Computed values

compound & symmetry & system & theory & remark & result \\
\hline
Sc5Rh15B & P4/mmm & - & r2SCAN meta-GGA & - & density 9.66 g/cm3; E$_{hull}$ (compound itself excluded from the hull) 43 meV per atom; cohesive energy (E$_{coh}$) 5.79 eV/atom; D(E$_F$) 0.80 per eV per atom \\
(10$\bar{1}$1) Ca$_3$Nb$_4$O$_{12}$F$_2$ surface & R$\bar{3}$m, No. 166 & - & r2SCAN meta-GGA & - & surface energy γ 0.99 J/m2 \\
(010) PrGaTe$_2$ surface & Pmc2$_1$, No. 26 & - & r²SCAN+rVV10 & - & work function Φ 4.12 eV \\
B2 IrAl & Pm-3m & (210) surface & r2SCAN meta-GGA & - & surface energy γ 2.38 J/m2 \\
LaAgZnAs$_2$ & P3m1, No. 156 & - & HSE06 hybrid DFT & - & lattice thermal conductivity κ$_a$ at 300 K (Boltzmann transport, HSE06 hybrid functional) 2.26 W m-1 K-1; lattice contribution to the thermal conductivity along b at 300 K (Boltzmann transport, HSE06 hybrid functional) 2.26 W m-1 K-1; BTE-predicted c-direction phonon thermal conductivity κ$_{ph}$ at 300 K in HSE06 1.18 W m-1 K-1; cutoff MFP giving half of the total lattice thermal conductivity at 300 K by the BTE with the HSE06 hybrid functional 21.1 nm; directionally averaged lattice thermal conductivity κ$_L$ of the isotopically pure crystal at 300 K from the HSE06 phonon BTE 1.90 W m-1 K-1; four-phonon scattering fraction for heat-carrying phonons at 300 K (BTE, HSE06) 12.1 % \\
CdGe$_2$O$_5$ & P$\bar{1}$, No. 2 & - & DD-RSH-CAM with spin-orbit coupling & - & calculated DD-RSH-CAM E$_g$(min. direct) − E$_g$(fundamental) 0.15 eV \\
TiTa & P2$_1$/m, No. 11 & - & r²SCAN, for the best-conducting or the mean polarisation & above a zero of ε1 at 2.67 eV that is too damped to count & lowest plasmon energy ħω_p (highest-conductivity or averaged polarization) 19.97 eV \\
ordered Mg$_{0.5}$Hg$_{0.5}$SiP$_2$ & I$\bar{4}$, No. 82 & - & r2SCAN meta-GGA & - & elastic shear modulus 41 GPa; Young's modulus 106 GPa \\
K$_2$AsTe$_3$ & P2$_1$/c, No. 14 & - & r²SCAN+rVV10 with the gap of HSE06, with independent particles & - & film k at 193 nm 1.64; 193 nm refractive index (RI) of the film 1.85 \\
Mg$_2$ZrCu & P4/nmm, No. 129 & - & r2SCAN meta-GGA & - & formation energy -0.08 eV/atom \\
Co3ZnN & Pm-3m & (100) surface & r2SCAN meta-GGA & - & surface energy γ 1.82 J/m2 \\
rock-salt ScS & Fm-3m & - & anisotropic Eliashberg theory in r²SCAN & - & superconducting transition temperature from anisotropic Eliashberg theory in r2SCAN, including any correction for spin-orbit coupling 9.2 K \\
Ca$_4$As$_2$S & I$\bar{4}$2d, No. 122 & - & phonons at Γ and the response to a field (r²SCAN+rVV10) & - & ε$_s$ (AMSET input) 18.4; effective polar phonon frequency in energy units 30 meV \\
CaPt$_4$In$_6$ & I$\bar{4}$2m, No. 121 & - & r2SCAN meta-GGA & - & mean atomic volume 22.2 Å3/atom \\
Fe$_2$CuGe$_2$ & Pnma, No. 62 & - & r2SCAN meta-GGA & - & elastic shear modulus 58 GPa; Young's modulus 151 GPa \\
LiV$_4$O$_5$F$_7$ & P1, No. 1 & - & r²SCAN+U & the magnetic order is undecided & net spin moment 0.24 μ_B/atom \\